First-principles data

- Mn5Fe (space group Cmmm): DFT (LDA) net spin moment 0.0 μB per atom
- Sc2VRh5B2 (space group P4/mbm), Nb_V center, 1 out of 4: DFT-PBEsol energy of substitution -0.1 eV